chalcopyrite magnesium silicon phosphide, at 1.5 GPa
functional: DFT-r2SCAN
lattice constant a: 5.690 Å
lattice constant c: 10.08 Å
density: 2.327 g/cm³
mean distance to the nearest neighbour: 2.310 Å
shortest distance from Mg to its first shell of neighbours: 2.525 Å
longest distance from Mg to its first shell of neighbours: 2.525 Å
measured: MgSiP2 (chalcopyrite, I-42d) at ambient pressure: a = 5.72, c = 10.12 Å (298 K), density 2.3 g/cm³ (298 K, X-ray)

SrLu2S2H4 (I4/mmm, No. 139)
functional: PBEsol+D3(BJ)+SOC
shear modulus (Hill average): 63.33 GPa
Young's modulus (Hill average): 151.8 GPa
elastic constant C11: 173.9 GPa
elastic constant C12: 38.42 GPa
elastic constant C13: 49.15 GPa
elastic constant C33: 135.9 GPa

K2VBr3F (Immm, No. 71)
functional: DFT-HSE06
remark: not the ground state
calculated band gap: 2.99 eV

CsVSSe2 (P-1, No. 2)
functional: DFT-HSE06
volume: 30.8 Å³/atom